Simulation summary

When Ni10CuPd [P-6m2] is calculated with MACE-MPA-0 (machine-learned potential), the lowest optical phonon frequency at Γ (imaginary shown as negative) is 33.54 1/cm.
We ran SevenNet-l3i5+D3(BJ) (machine-learned potential) on GaMg2BaO4F [I4/mcm] and found that its lowest optical phonon frequency at Γ (imaginary shown as negative) is -135.2 1/cm.
When Ir4RuRe [P2/m] is calculated with PET-OMat-S (machine-learned potential), the lowest optical phonon frequency at Γ (imaginary shown as negative) is 85.05 1/cm.
When CaAl2P2 [P63/mmc] is calculated with DFT-PBEsol, the lowest optical phonon frequency at Γ (imaginary shown as negative) is 62.18 1/cm.
We ran DFT-r2SCAN on VPO5 [P4_2/mbc] (-1% [001] uniaxial strain) and found that its lowest optical phonon frequency at Γ (imaginary shown as negative) is -48.83 1/cm, its ⟨ε∞⟩ is 3.789, its mean long-wavelength refractive index is 1.947 and its birefringence Δn (ne − no) is 0.155.
We ran PET-OMAD-S (machine-learned potential) on ordered Hg0.2Cd0.8Se [I-4] and found that its lowest optical phonon frequency at Γ (imaginary shown as negative) is 34.46 1/cm.
When Ag4SnGeSe2Te4 [Cm] is calculated with PET-MAD-S 1.6 (machine-learned potential), the lowest optical phonon frequency at Γ (imaginary shown as negative) is 18.97 1/cm.
We ran PET-MAD-S 1.6 (machine-learned potential) on ordered GeS0.75Te0.25 [Amm2] and found that its lowest optical phonon frequency at Γ (imaginary shown as negative) is -124.6 1/cm.
When Co2RuTa [P4/mmm] (-1.2% [100] uniaxial strain) is calculated with DFT-PBEsol, the lowest optical phonon frequency at Γ (imaginary shown as negative) is 140.8 1/cm.
We ran N12 on SrBaPBr [R3m] and found that its lowest optical phonon frequency at Γ (imaginary shown as negative) is 63.78 1/cm.
When Sn3Cu3Au4Ni2 [P3m1] is calculated with PET-OMat-S (machine-learned potential), the lowest optical phonon frequency at Γ (imaginary shown as negative) is 21.61 1/cm.
We ran SevenNet-l3i5 (machine-learned potential) on Mn5Ge3 [I4/mcm] and found that its lowest optical phonon frequency at Γ (imaginary shown as negative) is 60.71 1/cm.
We ran PET-OMat-S (machine-learned potential) on NiPd3InBi [P3m1] and found that its lowest optical phonon frequency at Γ (imaginary shown as negative) is 40.67 1/cm.
When NbRb3SeTe3 [R3m] is calculated with DFT-PBEsol, the lowest optical phonon frequency at Γ (imaginary shown as negative) is 36.38 1/cm.
We ran MACE-MPA-0 (machine-learned potential) on WHfMn2O8 [Cmmm] and found that its lowest optical phonon frequency at Γ (imaginary shown as negative) is 52.76 1/cm.
When YMnSb2 [P4/nmm] is calculated with PET-OMat-S (machine-learned potential), the lowest optical phonon frequency at Γ (imaginary shown as negative) is 61.39 1/cm.